Calculated properties

We ran DFT (r2SCAN) on the (001) surface of Zr2Ag (I4/mmm) (ending in half a plane of Ag over Zr) and found that its surface relaxation Δz of the outer Ag atoms (relative to the slab center, outward positive) is -0.09 Å.
We ran DFT (r2SCAN) on a (1 0 1)-oriented Zr2Zn surface (I4/mmm) (Zr termination above Zn) and found that its surface relaxation Δz of the outer Zr atoms (relative to the slab center, outward positive) is -0.26 Å.